Simulation summary

At the DFT (PBE) level, orthorhombic TiWAl4 (#38) shows a unit cell dimension a of 4.049 Å, a b-axis length of 3.853 Å and a cell length c of 11.96 Å.

At the MACE-MPA-0+D3(BJ) (machine-learned potential) level, monoclinic HfSnO4 (#13) shows a highest zone-center phonon frequency of the computed cell of 723.9 cm^-1.